ordered Rb0.5K0.5BaP (P-4m2), superlattice, 1/1 stacking | DFT (r2SCAN) | ΔH_f -0.84 eV atom⁻¹
Cu2BeSiSe2S2 (Pm), superlattice, 2/2 stacking | rMS-RPBEl (remark: doubtful: it includes the strain energy of another functional's geometry) | ΔH_f -0.35 eV atom⁻¹
HfTiV4Mo2N4 (Pmm2), 1 + 1 superlattice | DFT (LDA) (remark: doubtful: it includes the strain energy of another functional's geometry) | ΔH_f -1.22 eV atom⁻¹
Sr2Ag2AsBi (P3m1) | hybrid DFT (HSE06) (remark: doubtful: it includes the strain energy of another functional's geometry) | ΔH_f -0.76 eV atom⁻¹
SnAg2AsP (P2/c), superlattice, 2/2 stacking | DFT-PBEsol | ΔH_f 0.09 eV atom⁻¹
BiCs2SbTe4 (Pm), superlattice, 1/1 stacking | DFT-PBEsol | ΔH_f -0.56 eV atom⁻¹
Co2Cu2NiAg (Amm2), 1 + 1 superlattice | vdW-DF-cx (remark: doubtful: it includes the strain energy of another functional's geometry) | ΔH_f 0.30 eV atom⁻¹
Pt3RuZn (P2/m), superlattice, 1/1 stacking | DFT-PBEsol | ΔH_f -0.03 eV atom⁻¹
Au2Ag2Pd (Pmmm), superlattice, 1/1 stacking | optB86b-vdW (remark: doubtful: it includes the strain energy of another functional's geometry) | ΔH_f -0.08 eV atom⁻¹
ordered HfTa0.5Nb0.5Mn2 (P4/mmm), superlattice, 1/1 stacking | DFT (LDA) (remark: doubtful: it includes the strain energy of another functional's geometry) | ΔH_f -0.18 eV atom⁻¹
CuPdTe4 (P2/m) | optB88-vdW (remark: doubtful: it includes the strain energy of another functional's geometry) | ΔH_f -0.15 eV atom⁻¹
PdZrHfAg (P4mm) | hybrid DFT (HSE06) (remark: doubtful: it includes the strain energy of another functional's geometry) | ΔH_f -0.46 eV atom⁻¹
ZrS (P63/mmc) | DFT (r2SCAN) | ΔH_f -1.77 eV atom⁻¹
LuY (P-6m2), superlattice, 3/3 stacking | MACE-MPA-0 (machine-learned potential) | ΔH_f 0.01 eV atom⁻¹
Ba2SrMgSe2S2 (Pm), 1 + 1 superlattice | BEEF-vdW (remark: doubtful: it includes the strain energy of another functional's geometry) | ΔH_f -1.89 eV atom⁻¹
CoIrPt2Cu2 (C2/m), 1 + 1 superlattice | MACE-MPA-0 (machine-learned potential) | ΔH_f -0.01 eV atom⁻¹
SrAlBi2 (P4/mmm) | PET-MAD-S 1.6 (machine-learned potential) | ΔH_f -0.33 eV atom⁻¹
γ′-Co3Nb | hybrid DFT (HSE06) (remark: doubtful: it includes the strain energy of another functional's geometry) | ΔH_f 0.30 eV atom⁻¹; vs lab value: Co3Nb (phase not stated): formation enthalpy = -14.1 kcal/mol (298 K)
epsilon-tantalum nitride (P-62m) | DFT (r2SCAN) | ΔH_f -1.37 eV atom⁻¹; vs lab value: TaN (phase not stated): formation enthalpy = -58.2 kcal/mol (298 K)
AgPd2La2 (Cmmm) | SOGGA (remark: doubtful: it includes the strain energy of another functional's geometry) | ΔH_f -0.57 eV atom⁻¹
A15 Nb3Te | AM05 | ΔH_f -0.20 eV atom⁻¹
Pt4IrCoMn2 (P4/mmm), superlattice, 1/1 stacking | hybrid DFT (HSE06) (remark: doubtful: it includes the strain energy of another functional's geometry) | ΔH_f -0.46 eV atom⁻¹
FeTa4P (P4/mcc) | optB86b-vdW (remark: doubtful: it includes the strain energy of another functional's geometry) | ΔH_f -0.43 eV atom⁻¹
ordered Cs2.5K0.5As (P-6m2) | TM (remark: doubtful: it includes the strain energy of another functional's geometry) | ΔH_f -0.33 eV atom⁻¹
cubic sodium niobate | DFT-PBEsol | ΔH_f -2.55 eV atom⁻¹; vs lab value: NaNbO3 (orthorhombic, Pbcm): formation enthalpy = -1287 kJ/mol (298 K)
ordered PbSbO2I0.5Cl0.5 (Amm2) | hybrid DFT (HSE06) | ΔH_f -1.19 eV atom⁻¹
chalcopyrite magnesium germanium arsenide | hybrid DFT (HSE06) | ΔH_f -0.36 eV atom⁻¹
ordered CsBa0.5Sr0.5Sb (Pccm), superlattice, 1/1 stacking | DFT (LDA) (remark: doubtful: it includes the strain energy of another functional's geometry) | ΔH_f -0.90 eV atom⁻¹
Ni3Rh (I4/mmm) | MS0 (remark: doubtful: it includes the strain energy of another functional's geometry) | ΔH_f 0.02 eV atom⁻¹
HfSiC2 (Pmc21) | RPA@r2SCAN | ΔH_f -0.21 eV atom⁻¹
L10 IrTa | hybrid DFT (HSE06) (remark: doubtful: it includes the strain energy of another functional's geometry) | ΔH_f -0.73 eV atom⁻¹
BaHgGe (P63/mmc) | DFT (LDA) (remark: doubtful: it includes the strain energy of another functional's geometry) | ΔH_f -0.69 eV atom⁻¹